{"formula": "MgSbSe2I", "sg": "C2/m, No. 12", "xc": "HSE06", "calculated band gap [eV]": 1.93}
{"formula": "rock-salt YN", "sg": "Fm-3m", "case": "Se substituting for N, 1 in 27", "xc": "r²SCAN", "substitution energy [eV]": 1.35}